Computed values

Task: estimate the PBEsol on rescaled r²SCAN geometries result for the V_Si–Ar complex in TiSi (Pnma) (remark: not checked against measurements; the small cell strains the interstitial, raising its energy).
Answer: log10 of the vacancies per host atom needed to trap half of the Ar (100 °C) -78.7, log10 of the vacancies per host atom needed to trap half of the Ar (400 °C) -43.9 and log10 of the vacancies per host atom needed to trap half of the Ar (800 °C) -27.8

Q: What does r²SCAN+rVV10 on rescaled r²SCAN geometries give for the V_O–Ar complex in RuO₂ (P4₂/mnm) (remark: not checked against measurements; run without spin, though r2SCAN would give the crystal moments; the small cell strains the interstitial, raising its energy)?
A: The log10 of the vacancies per host atom needed to trap half of the Ar (100 °C) is -77.7, the log10 of the vacancies per host atom needed to trap half of the Ar (400 °C) is -43.1 and the log10 of the vacancies per host atom needed to trap half of the Ar (800 °C) is -27.1.